Calculated properties

Calculations on a Zn atom (bonded to 4 O; 3.75 Å from the defect) at an O vacancy holding one H (charge -1; as H on metal; the missing O was bonded to 2 Ga and 1 Zn; nearest metals Zn at 1.6 Å, Ga at 1.8 Å, Ga at 1.9 Å, Zn at 3.2 Å and In at 3.3 Å) in amorphous InGaZnO4 with r2SCAN (remark: not checked against measurements; a learned potential made the glass; it may ionize in a larger cell; metals trap two of the electrons, and in HSE06 such forms are almost never as stable as charge +1; without the cell's charged background, about 0.2 eV higher per unit of positive charge; with the core hole its sign may differ) yield an initial-state Zn 1s binding-energy shift (relative to its element's mean in the defect-free film) of 0.09 eV and an initial-state Zn 1s binding-energy shift (relative to the same atom without the defect) of 0.07 eV.